Task: estimate the LDA result for a neutral vacant indium site (Va_{In}) (next to 10 Ca and 2 In) in Ca₇In₃O₂ (space group Cmmm) (24-atom supercell) (remark: doubtful: the average over energy may be far from the value at the Fermi level itself, and can even change the other way).
Answer: density of states within about 0.4 eV of the Fermi level 0.441 states/eV per atom

Task: estimate the OFR2 result for a neutral C vacancy (site 3 of 3) in Ta5Ti3C8 (space group C222) (32-atom cell).
Answer: density of states within about 0.4 eV of the Fermi level 0.302 states/eV per atom